Formula, Symmetry, System, Method, Remark, Result
MgGe2SeCl4, "P3m1, trigonal", -, HSE06, -, calculated band gap 2.6 eV
mercury titanate, "R3c, rhombohedral", -, r2SCAN, -, volume 12 Å³ per atom
Ba2Sn2Bi, "Cmmm, orthorhombic", -, r²SCAN+rVV10, -, bulk modulus 35 GPa
Re2Si3, "I4/mmm, tetragonal", -, r2SCAN, -, shear modulus 68.2 GPa; Young's modulus 189 GPa
Zr2Ni3Si4, Cmce, "(101) surface, no spin", r2SCAN, -, surface energy 1.8 J/m²
Ti33N38, P4/mmm, -, r2SCAN, -, net moment 0.0 μB per atom
Sr3CoN3, P63/m, -, r2SCAN, the magnetic order is undecided, net moment 0.0 μB per atom
Zr2Se3S3, Pm, (10-3) surface, r2SCAN, -, surface energy 0.1 J/m²
CsTh2As2P, "P3m1, trigonal", -, r²SCAN+rVV10, -, shear modulus 28 GPa; Young's modulus 71 GPa
α-NaFeO2, R-3m, -, PBE0, -, calculated band gap 3.5 eV
Fe2Ga, I4/mmm, -, r2SCAN, -, calculated band gap 0.0 eV
η-MgZn2, P63/mmc, (0001) surface, r2SCAN, -, surface energy 1.0 J/m²